First-principles data

When Re on Al's site in wurtzite AlN in P63mc (charge +2, 2 unpaired electrons) is calculated with PBEsol, the on-site force constant of Re along the softest direction is 20.9 eV/Å², the on-site force constant of Re along the intermediate principal axis is 37.2 eV/Å² and the Re self-force constant along the stiffest principal axis is 37.2 eV/Å².
We ran PBEsol on a Re substitutional (ReGe) in Ge (q = -1) (remark: the host's gap nearly or wholly closes in this functional) and found that its isotropic on-site force constant of Re is 20.9 eV/Å².